DFT results

According to PBEsol, AgGaSnSe4 (I-4) has a formation energy per atom of -0.37 eV per atom.
At the LDA level, Au2As (Immm) shows a formation energy per atom of 0.17 eV per atom.
According to SevenNet-0 (machine-learned potential), orthorhombic Cu3Ba2O5 (Cmmm) has a formation energy per atom of -1.45 eV per atom.
According to MS2, tetragonal ZnAgCaSi2 (I-4m2) (remark: doubtful: it includes the strain energy of another functional's geometry) has a formation energy per atom of -0.22 eV per atom.
According to rev-vdW-DF2, tetragonal Rb2TeCl6 (I4/m) (remark: doubtful: it includes the strain energy of another functional's geometry) has a formation energy per atom of -1.45 eV per atom. Experimentally, Rb2TeCl6 (Fm-3m) has a formation enthalpy of -1237 kJ/mol, or -1.425 eV/atom (single crystal, 298 K).
At the TPSS level, hexagonal GaZnHf4C2 (P-6m2) shows a formation energy per atom of -0.74 eV per atom.
According to r2SCAN, orthorhombic Zn2LiNaAg2Se4 (C222) has a formation energy per atom of -0.59 eV per atom.
At the GAM level, cubic AgPd2As (Fm-3m) shows a formation energy per atom of -0.17 eV per atom.
At the optB86b-vdW level, monoclinic PbNaCl3 (Pm) shows a formation energy per atom of -1.54 eV per atom.
At the r2SCAN level, tetragonal Al3Ir4Mo (P4/mmm) shows a formation energy per atom of -0.67 eV per atom.
According to PBEsol, monoclinic CdTlNaSe2 (C2/m) has a formation energy per atom of -0.64 eV per atom.
According to rSCAN, cubic InMn4Nb (F-43m) (remark: doubtful: it includes the strain energy of another functional's geometry) has a formation energy per atom of 0.06 eV per atom.
According to PBEsol, antiferroelectric KCN has a formation energy per atom of -0.24 eV per atom. In the lab, KCN (Fm-3m) shows a formation enthalpy of -113 kJ/mol (298 K).
According to PBEsol, Mg2YFe2 (I4/mmm) has a formation energy per atom of 0.20 eV per atom.
At the rev-vdW-DF2 level, trigonal Al2GaIn3N6 (P3m1) shows a formation energy per atom of -0.54 eV per atom.
At the mBEEF level, tetragonal GaNi2Ag (P4/mmm) shows a formation energy per atom of -0.11 eV per atom.
At the PET-OMAD-S (machine-learned potential) level, BaLaTeS (C2/m) shows a formation energy per atom of -1.75 eV per atom.
At the SOGGA11 level, CdHgSTe (Cm) shows a formation energy per atom of -0.36 eV per atom.
According to SCAN, hexagonal WHfS2Te2 (P-6m2) (remark: doubtful: it includes the strain energy of another functional's geometry) has a formation energy per atom of -0.79 eV per atom.
At the r2SCAN level, monoclinic HgAg2GeTe2S2 (C2) shows a formation energy per atom of -0.21 eV per atom.
According to rSCAN, trigonal Zr3S4Se2 (P3m1) (remark: doubtful: it includes the strain energy of another functional's geometry) has a formation energy per atom of -1.72 eV per atom.
At the rVV10 level, monoclinic Nb2TaTe6H3 (Cm) shows a formation energy per atom of -0.39 eV per atom.
At the PBEsol level, tetragonal Ga3AlRh6Fe2 (I4mm) shows a formation energy per atom of -0.55 eV per atom.
At the vdW-DF2 level, tetragonal AuBS2 (I-42d) shows a formation energy per atom of -0.13 eV per atom.